Calculated properties

Crystal, System, Method, Remark, Result
Cl on Se's site in free-standing monolayer MoSSe (Janus 2H), -, HSE06 hybrid DFT, "such sites, shapes and spins missed their lab check", "net spin magnetic moment (q = -1) 2 Bohr magnetons; shortest Cl–Mo bond length, charge state -1 2.51 Å; Bader partial charge on the Cl atom, cell charge -1 -0.62 e"
V_O–2H complex near the interface of a-HfO2 on a-InGa3Zn2O8, "d_int = 5.8 Å (in a-HfO2, from interface #1)", HSE06 hybrid DFT, one site in one model, integrated spin density in charge state +2 0.00 Bohr magnetons
an adatom of Cl on free-standing monolayer arsenene (buckled honeycomb), -, HSE06 hybrid DFT, "such sites, shapes and spins missed their lab check", "net spin magnetic moment (q = +1) 0.0 Bohr magnetons; shortest Cl–As bond length, charge state +1 2.17 Å; vertical height of Cl above the outermost atomic layer of the monolayer, charge state +1 1.68 Å; Bader partial charge on the Cl atom, cell charge +1 -0.44 e; net spin magnetic moment (q = 0) 1 Bohr magnetons; shortest Cl–As bond length, charge state 0 2.33 Å"
N_O with added F near the a-Al2O3/a-InGaZnO4 interface, "d_int = 6.5 Å (in a-InGaZnO4, from interface #1)", HSE06 hybrid DFT, one site in one model, integrated spin density in charge state 0 0.00 Bohr magnetons
Si on Se's site in free-standing monolayer InSe, -, HSE06 hybrid DFT, "such sites, shapes and spins missed their lab check", "net spin magnetic moment (q = 0) 0.0 Bohr magnetons; shortest Si–In bond length, charge state 0 2.48 Å; Bader partial charge on the Si atom, cell charge 0 -0.44 e; net spin magnetic moment (q = -1) 1 Bohr magnetons; shortest Si–In bond length, charge state -1 2.55 Å; Bader partial charge on the Si atom, cell charge -1 -0.33 e"
Mn single atom + V_S(top) in free-standing 1T-SnS2 monolayer, "as-landed position, atom supplied from below", r2SCAN+rVV10, -, net spin moment 3 Bohr magnetons; r_min(Mn–S) 2.27 Å
O vacancy with added NH near the interface of amorphous Al2O3 on bixbyite In2O3(001), located in bixbyite-type In2O3 at a distance of 0.0 Å from interface 1, HSE06 hybrid DFT, one site in one model, integrated spin density in charge state 0 0.00 Bohr magnetons
C on Si's site near the interface of nitrided SiO2 on 4H-SiC(11-20), "4H-SiC region, 6.8 Å from interface no. 2, 4 C in the site's first coordination shell", HSE06 hybrid DFT, one site in one model, "integrated spin density in charge state 0 0.00 Bohr magnetons; distance from the C atom to its nearest bonded neighbour, C, charge state 0 1.648 Å; IAO atomic charge of C for the defect in charge state 0 0.10 e"